Computed values

Compound  Space group  Case  Theory  Remark  Result
clean Si(100)-p(2×2) with buckled dimers  -  C atom (bonded to H and 2 C, and to Si of the surface; one of 2 alike) of intact adsorbed benzotriazole, coverage = 0.85/nm2  r2SCAN+rVV10  -  bond length C-H 1.09 Å; shortest bond length C-C 1.48 Å; longest bond length C-C 1.57 Å; bond length C-Si (to the surface) 2.04 Å; height above the adsorbate-free surface's top heavy atom 1.3 Å
amorphous oxide with a metal composition of In:Ga:Zn = 3:1:2  -  Zn atom (bonded to 4 O; 3.54 Å from the defect) at an O vacancy holding one H (charge +1; as H on metal; the missing O was bonded to 1 In, 1 Ga and 2 Zn; nearest metals Zn at 2.0 Å, Zn at 2.0 Å, In at 2.5 Å, Ga at 2.9 Å and Ga at 3.2 Å)  r2SCAN meta-GGA  not checked against measurements; a learned potential made the glass; without the cell's charged background, about 0.2 eV higher per unit of positive charge; with the core hole its sign may differ  initial-state Zn 1s binding-energy shift (relative to its element's mean in the defect-free film) -0.42 eV; initial-state Zn 1s binding-energy shift (relative to the same atom without the defect) -0.15 eV
Lu-doped layered hexagonal Al<sub>0.67</sub>Sc<sub>0.33</sub>N (16.7% of cation sites, layers held flat)  -  fully relaxed, single Al<sub>24</sub>Sc<sub>16</sub>Lu<sub>8</sub>N<sub>48</sub> SQS  DFT-LDA  not checked against measurements  lattice constant a 3.494 Å; lattice constant c 4.370 Å
N vacancy close to the Si<sub>3</sub>N<sub>4</sub>/Al<sub>0.25</sub>Ga<sub>0.75</sub>N interface for the two polar orientations of Al<sub>0.25</sub>Ga<sub>0.75</sub>N  -  depth 1.4 Å in a-Si<sub>3</sub>N<sub>4</sub> from interface 2 with the N face (000-1) of Al<sub>0.25</sub>Ga<sub>0.75</sub>N, site with 3 Si neighbours  HSE06 hybrid DFT  one site in one model  net spin moment (charge state -1) 0.00 μB; shortest distance across the vacancy, Si-Si (charge state -1) 2.38 Å
gas-phase dissociation GeMe2(OMe)2⁺ → GeMe2(OMe) + OCH3⁺ (rearranged)  -  -  ωB97M-V//ωB97X-D3(BJ)  not checked against measurements  dissociation energy at 0 K 2.16 eV
charge-compensated Ga/Sc co-doped polar orthorhombic ZrO<sub>2</sub> (Pca2_1) with Ga on 3.12% and Sc on 3.12% of cation sites and vacancies on 1.56% of O sites  -  no applied stress, random alloy modelled by one Zr<sub>30</sub>GaScO<sub>63</sub> SQS, single-domain, axis convention: 1 the longest axis, 3 parallel to P on the fluorite-referenced branch  DFT (PBEsol)  not checked against measurements  piezoelectric constant e33 -1.30 C/m²; piezoelectric constant e31 -1.29 C/m²; piezoelectric constant e32 -1.65 C/m²; piezoelectric constant e15 -0.21 C/m²; piezoelectric constant e24 0.79 C/m²
RuO<sub>3</sub>(ads) → RuO<sub>2</sub>(ads) + O(ads) on Al-terminated RuAl(100)  -  -  harmonic transition-state theory on r2SCAN+rVV10//rev-vdW-DF2  the same calculation in rev-vdW-DF2 missed its lab check on barriers  log10 of the forward rate constant in s⁻¹ (200 °C) 9.9; log10 of the forward rate constant in s⁻¹ (300 °C) 10.5; log10 of the forward rate constant in s⁻¹ (400 °C) 10.9; log10 of the backward rate constant in s⁻¹ (300 °C, per site at unit coverages) 0.3; log10 of the reaction probability per collision from the gas (300 °C) 0.0
unpassivated NiO(100) surface  -  reaction Ni(CH3COO)* + CH3COOH(g) → Ni(CH3COO)2* + H* (on O) at a top Ni atom (originally bonded to 5 O), 1.38 nm² surface cell  ωB97M-V//r2SCAN+rVV10  not checked against measurements  reaction energy of the ligand's uptake -0.80 eV
amorphous MoO<sub>3</sub> slab with a surface OH density of 4.1 per nm², modeling the native oxide on molybdenum  -  reaction O-H* + HfCl4 → O-HfCl3* + HCl at a full inhibitor layer of (dimethylamino)trimethylsilane (bound by SiMe3(NMe2) + H* → SiC3H9* + C2H7N; 2.7 per nm²), 1.46 nm² supercell  r2SCAN+rVV10  not checked against measurements; a surface atom is drawn up, over an unknown barrier; from a constrained structure, not a true saddle; one patch of a glass that a learned potential made; the products lie above the transition state  transition-state energy (relative to the separated reactants) -0.45 eV; shift of the transition-state energy by the inhibitor (inhibited less uninhibited surface, each at its best site) 0.23 eV
c-BBB/Mo(110)  -  -  rev-vdW-DF2  -  net Bader charge on the adsorbate -1.24 e; work function change on adsorption (one adsorbate per 1.12 nm²) 0.11 eV; highest harmonic wavenumber of the adsorbate 928 cm-1
fluorite AuAl2(110) roughened by 0.5 monolayer of its own atoms on random lattice sites  -  mean of 2 samples, 153 Å² surface cell  PBEsol + Boltzmann transport  the same calculation in r2SCAN missed its lab check on pure metals; the bare face reconstructs in this cell  diffuseness 1 - p of electron scattering (share of drift momentum lost, 0 if specular) 0.803; added resistivity times thickness per surface of a thick film (averaged over current directions) 14.11 μΩ cm nm; added resistivity times thickness per surface of a thick film (current along [1-10]) 13.95 μΩ cm nm; added resistivity times thickness per surface of a thick film (current along [001]) 14.27 μΩ cm nm
O(ads) on Ir(111) predosed with C to 3.9 atoms per nm²  -  surface cell area 1.03 nm²  rev-vdW-DF2  the search may have missed a lower arrangement of the layer  net Bader charge on the adsorbate -0.74 e; work function change on adsorption 0.08 eV; highest harmonic wavenumber of the adsorbate 511 cm-1
Ga–N bond cleavage in Ga(OH)<sub>2</sub>(H<sub>2</sub>O)-NHGa(OH)<sub>2</sub>(H<sub>2</sub>O) (a cluster model of GaN) by Cl⁻ in aqueous solution  -  3 additional explicit waters, etchant concentration 1 mol/L, via initial coordination of the entering group to the metal  ωB97M-V/C-PCM//B3LYP-D4  this method missed its lab check; includes the metal's uptake of water; the metal may hold too few waters; forms with a further bridge, which can be much lower, were left out  Gibbs energy of the reactant complex relative to the separated reactants (25 °C) 3.0 kJ/mol; Gibbs energy of the intermediate relative to the separated reactants (with the bond whole and a new group other than water on the metal, 25 °C) -12.3 kJ/mol; Gibbs energy of the second transition state relative to the separated reactants (Ga-N breaks, 25 °C) 33.7 kJ/mol; Gibbs energy of the product complex relative to the separated reactants (25 °C) -28.3 kJ/mol
unsupported 4-cation-layer (011) slab cleaved from ferroelectric o-HfO<sub>2</sub> (Pca21)  -  polar axis: c, adsorbates: none  PBEsol on r2SCAN+rVV10 geometries  not checked against measurements  energy of the crystal that it was cut from relative to the bulk monoclinic (P21/c) phase 60.0 meV per cation
gas-phase ion-pair formation e⁻ + Si(nPr)Cl → SiCl⁻ + nPr⁺ (rearranged) + e⁻  -  -  PBE0-D3(BJ)//ωB97X-D3(BJ)  not checked against measurements  thermochemical threshold energy at 0 K 8.76 eV
Rh  Fm-3m  randomly placed interstitial B atoms, 5.8 per 100 lattice sites  DFT (PBEsol)  -  shortest distance from B to the nearest B 2.76 Å; shortest distance from B to the nearest Rh 1.97 Å; shortest distance from Rh to the nearest Rh 2.53 Å
amorphous ternary oxide containing indium and gallium in a mole ratio of 3 to 1  -  O atom (bonded to 3 In and 1 Ga; 3.80 Å from the defect) at an O vacancy (charge 0; the missing O was bonded to 3 In; nearest metals In at 1.7 Å, In at 2.0 Å, In at 2.1 Å, In at 3.7 Å and In at 3.7 Å)  LAK on r2SCAN geometries  such values missed their lab check; a learned potential made the glass; the structure isn't a minimum in HSE06; it may ionize in a larger cell  quadrupole coupling C_Q of ¹⁷O 2.40 MHz
bare Co(0001) surface  -  TiCl4 adsorbed, 0.84 nm² surface unit cell, gas-phase pressure of 10 Pa  transition-state theory on optB88-vdW//r2SCAN+rVV10  not checked against measurements  log10 of the equilibrium fractional coverage by the intact molecule, ignoring reactions (250 °C) 0.0
lone Ta adatom at a square-microfaceted A step on Ru(0001)  -  -  transition-state theory on RPBE with PBEsol's prefactor  the same calculation in r2SCAN+rVV10 missed its lab check on barriers  rate per path of hopping on the terrace (25 °C) 26000 s⁻¹; rate per path of hopping on the terrace (100 °C) 1e+06 s⁻¹; rate per path of hopping on the terrace (250 °C) 6.5e+07 s⁻¹; rate per path of hopping on the terrace (400 °C) 6.5e+08 s⁻¹
reaction Rh(CH3C(O)CHC(CH2)O)(CO)2* → Rh(CO)2* + CH3C(O)CHC(CH2)O* on Si-terminated MnP-type RhSi(011) (axes b < a < c)  -  -  optB88-vdW//rev-vdW-DF2  the same calculation in rev-vdW-DF2 missed its lab check; only an estimate, as no saddle converged  activation barrier from the adsorbed reactant 0.04 eV
an isolated pair of neutral Na and In atoms  -  lowest electronic state found, spin-unrestricted  scalar-relativistic MP2  unlike r2SCAN's  net number of unpaired spins (2.6 Å apart) 0.00
reaction Ni(CH3CH(CH2)CH3)Cl* → Ni(CH3C(CH2)CH3)Cl* + H* on Al/Ni-terminated NiAl(110)  -  -  RPBE//rev-vdW-DF2  the barrier may be too low, as DFT didn't follow the whole path  activation barrier from the adsorbed reactant 0.51 eV
Ta/N co-substituted tetragonal Hf<sub>0.5</sub>Zr<sub>0.5</sub>O<sub>2</sub> of space group P42/nmc, with Ta on 3.12% of cation sites and N on 1.56% of anion sites  -  fully relaxed, single Zr<sub>16</sub>Hf<sub>15</sub>TaO<sub>63</sub>N SQS  r2SCAN meta-GGA  not checked against measurements  shortest edge of the pseudocubic cell 5.076 Å; middle edge of the pseudocubic cell 5.077 Å; longest edge of the pseudocubic cell 5.222 Å
AlN  P63mc  wurtzite structure, in tension along [10-11], other stresses relaxed  r2SCAN meta-GGA  -  strain energy (at 15% tensile strain) 205.8 meV/atom; strain energy (at 17.5% tensile strain) 270.6 meV/atom; strain energy (at 20% tensile strain) 339.1 meV/atom; strain energy (at 20.6% tensile strain) 356.9 meV/atom; strain energy (at 21.2% tensile strain) 373.6 meV/atom; strain energy (at 21.9% tensile strain) 390.5 meV/atom
V_O defect in amorphous In-Ga oxide, In/Ga = 1/5  -  180-atom model no. 4  HISS + transition-state theory with r2SCAN prefactors  a learned potential made the glass; not checked against measurements; corrected for the glass's own relaxation  log10 of the defect's diffusivity in cm²/s (charge +2, at 100 °C) -20.0; log10 of the defect's diffusivity in cm²/s (charge +2, at 200 °C) -15.9; log10 of the defect's diffusivity in cm²/s (charge +2, at 300 °C) -13.3; log10 of the defect's diffusivity in cm²/s (charge +2, at 400 °C) -11.4
SiI4 adsorbed on α-cristobalite SiO2(101) with 2.4 OSiMe3 and 2.4 OH per nm²  -  coverage 0.61 per nm², intact  ωB97M-V//r2SCAN+rVV10  not checked against measurements; distant slab atoms move, so it may depend on the cell's size; one of several forms of this termination  adsorption energy (negative if bound) -0.64 eV
the reaction CHC* → C2* + H* on Co/Si-terminated CoSi(100)  -  -  harmonic transition-state theory on r2SCAN+rVV10//rev-vdW-DF2  the same calculation in rev-vdW-DF2 missed its lab check on barriers; the slab's lower magnetic state isn't used  log10 of the forward rate constant in s⁻¹ (200 °C) 6.5; log10 of the forward rate constant in s⁻¹ (300 °C) 7.6; log10 of the forward rate constant in s⁻¹ (400 °C) 8.4; log10 of the backward rate constant in s⁻¹ (300 °C, per site at unit coverages) 10.1
4H-SiC  -  C-site N adjacent to a F interstitial defect (N<sub>C</sub>–F<sub>i</sub>), 4H polytype, charge +1, spin 1/2, on the quasi-cubic site of C, about Cs symmetry, nucleus: Si with 4 C at 1.87 to 1.88 Å, 3.94 Å from the atom with the most spin, mean of 2 alike  HSE06 hybrid DFT  this charge is never the stable one; rough, as it's sensitive to the k-mesh; the isotropic part lacks core polarization  isotropic ²⁹Si hyperfine coupling a -4.46 MHz; axial ²⁹Si hyperfine coupling b (A∥ = a + 2b) -1.32 MHz
the reaction OSiO* → SiO* + O* on Al-terminated γ-TiAl(110)  -  -  r2SCAN+rVV10//rev-vdW-DF2  the same calculation in rev-vdW-DF2 missed its lab check; the slab's lower magnetic state isn't used  activation barrier from the adsorbed reactant 0.36 eV
Ru atom inserted into amorphous SiOCN containing 11% H  -  E<sub>F</sub> = (E<sub>VBM</sub> + E<sub>CBM</sub>)/2  PBEsol on r2SCAN geometries  not checked against measurements; the glass is a bond-switching model; this method may prefer other sites  most stable charge state 0.00 e
melt-quenched amorphous InGaZnO<sub>4</sub> (quench rate 3 K/ps)  -  Zn atom (bonded to 4 O and 1 H; to 4 O without the defect; 2.18 Å from the defect) at an O vacancy holding one H (charge -1; as H on metal; the missing O was bonded to 1 In, 1 Ga and 2 Zn; nearest metals Ga at 1.2 Å, Ga at 1.7 Å, Ga at 2.8 Å, Zn at 3.0 Å and In at 3.3 Å)  r2SCAN meta-GGA  not checked against measurements; a learned potential made the glass; it may ionize in a larger cell; metals trap two of the electrons, and in HSE06 such forms are almost never as stable as charge +1; without the cell's charged background, about 0.2 eV higher per unit of positive charge; with the core hole its sign may differ  initial-state Zn 1s binding-energy shift (relative to its element's mean in the defect-free film) 0.28 eV; initial-state Zn 1s binding-energy shift (relative to the same atom without the defect) -0.02 eV
SiH2(NEt2)2 adsorbed on Si0.5Ge0.5(100)-(2×1), with one H on each dimer atom  -  coverage 0.41 per nm², intact  r2SCAN+rVV10  one random arrangement of the alloy  shortest nonbonded distance from adsorbate Si to surface H 2.77 Å